Mo [Im-3m], kink in the step along [001] on the (110) surface, unreconstructed, from the vicinal (10 5 -1) surface with kinks 7.8 Å apart and terraces 6.6 Å wide | PBEsol (remark: the same calculation in r2SCAN+rVV10 missed its lab check; not converged with the slab's thickness or the k-mesh; negative in at least one functional, perhaps from numerical error or the kinks' interaction) | formation energy per kink -6 meV
Cu [Fm-3m], kink in the step along [011] on the (100) surface, unreconstructed, from the vicinal (29 -5 3) surface with kinks 10.1 Å apart and terraces 9.1 Å wide | r2SCAN+rVV10 on rescaled PBEsol geometries (remark: this method missed its lab check; not converged with the slab's thickness or the k-mesh) | formation energy per kink 139 meV | estimated mean separation of thermally excited kinks (25 °C, independent-kink approximation) 29 nm | estimated mean separation of thermally excited kinks (200 °C, independent-kink approximation) 4.1 nm | estimated mean separation of thermally excited kinks (400 °C, independent-kink approximation) 1.6 nm
hexagonal Ru [#194], kink in the alternating A- and B-type close-packed steps on the (0001) surface, unreconstructed, from vicinal ($\bar{1}$ 4 $\bar{3}$ 25), kink spacing 9.4 Å, terrace width 8.3 Å, averaged over A and B steps | LDA on rescaled PBEsol geometries (remark: the same calculation in r2SCAN+rVV10 missed its lab check) | formation energy per kink 336 meV | estimated mean separation of thermally excited kinks (25 °C, independent-kink approximation) 63000 nm | estimated mean separation of thermally excited kinks (200 °C, independent-kink approximation) 500 nm | estimated mean separation of thermally excited kinks (400 °C, independent-kink approximation) 44 nm